r2SCAN on r2SCAN+rVV10 geometries gives a freestanding (011)-oriented HfO2 thin film 8 cation layers thick, cut from the ferroelectric orthorhombic Pca2_1 phase (polar axis ∥ c, biaxial strain ε = -3%, 1 × (OH⁻ on the +P face, H⁺ on the −P face) added per 35 Å² surface cell) (remark: not checked against measurements; it may have no barrier to the lower form; sensitive to the arrangement of H; only metastable) an E_vac(P+ face) − E_vac(P− face) of 0.69 eV.